Computed values

ilmenite CdSnO3 [R-3], In substituting for Sn, 1 in 8
functional: LMBJ
net spin moment of the cell: 1 μB
largest spin moment on one atom: 0.140 μB

AlCoMn$_2$ [F-43m], point defect W$_{Mn}$ (next to 4 Co and 4 Mn), 1-in-16 replacement
functional: DFT-PBEsol
remark: doubtful
net spin moment of the cell: 15 μB
largest spin moment on one atom: 2.491 μB

GaNiZnO$_4$ [Imma], point defect Cd$_{Zn}$, 1-in-4 replacement
functional: DFT-HSE06
net spin moment of the cell: 4 μB
largest spin moment on one atom: 0.888 μB

β-cristobalite SiO$_2$ [I-42d], point defect Cr$_{Si}$, 1-in-16 replacement
functional: DFT-r2SCAN
net spin moment of the cell: 2 μB
largest spin moment on one atom: 1.609 μB

Ag$_3$PSe$_4$ [Pmn2$_1$], point defect Si$_{Se}$ (site 1 of 3), x_Si = 12.5%
functional: DFT-PBEsol
remark: doubtful
net spin moment of the cell: 0.234 μB
largest spin moment on one atom: 0.050 μB

In3GaP3As [P3m1], neutral As vacancy, 32-atom cell
functional: DFT-r2SCAN
remark: doubtful
net spin moment of the cell: 0.447 μB
largest spin moment on one atom: 0.046 μB

BaSnF6 [Fm-3m, no. 225], neutral interstitial Cu (Cu(i)), supercell size: 32 atoms
functional: r²SCAN+rVV10
net spin moment of the cell: 1 μB
largest spin moment on one atom: 0.310 μB

CoFCl, neutral Co vacancy in a sheet, 36-atom cell
functional: DFT-r2SCAN
remark: doubtful: it relaxed to a cell whose proportions differ from the given one's by over 8%
net spin moment of the cell: 35 μB
largest spin moment on one atom: 2.760 μB

Co$_3$MnMgO$_8$ [C2], point defect He$_{i}$ (q = 0), 26-site supercell
functional: DFT-PBEsol
net spin moment of the cell: 8.001 μB
largest spin moment on one atom: 2.660 μB

Cd$_3$MgSe$_2$Te$_2$ [P3m1], point defect Cl$_{Se}$ (site 1 of 4), 1-in-12 replacement
functional: DFT-PBEsol
remark: doubtful
net spin moment of the cell: 0.434 μB
largest spin moment on one atom: 0.024 μB

MnRb$_2$F$_5$ [P4/mmm], point defect Mg$_{Mn}$, 1-in-4 replacement
functional: r²SCAN+rVV10
remark: doubtful: the cell isn't fully relaxed
net spin moment of the cell: 3.471 μB
largest spin moment on one atom: 3.390 μB

tetragonal TiSrO$_3$ [I4/mcm], point defect Gd$_{Ti}$, 1-in-8 replacement
functional: DFT-r2SCAN
net spin moment of the cell: 6 μB
largest spin moment on one atom: 6.642 μB

ZnCd$_2$Mg$_2$Te$_5$ [I-4m2], point defect V$_{Zn}$ (q = 0), 50-site supercell
functional: DFT-PBEsol
remark: doubtful
net spin moment of the cell: 0.461 μB
largest spin moment on one atom: 0.047 μB

InBi$_2$ScO$_6$ [R3], point defect Pb$_{Bi}$ (site 2 of 2), 1-in-8 replacement
functional: DFT-PBEsol
net spin moment of the cell: 1 μB
largest spin moment on one atom: 0.165 μB

rutile IrO$_2$, point defect Re$_{Ir}$, 1-in-8 replacement
functional: r²SCAN+SOC
remark: doubtful
net spin moment of the cell: 0.646 μB

PbSe2 [I4/mcm], Mn substituting for Pb, 1 in 8
functional: r²SCAN+SOC
net spin moment of the cell: 4.99 μB
largest spin moment on one atom: 4.462 μB
largest orbital moment on one atom, in size: 0.003 μB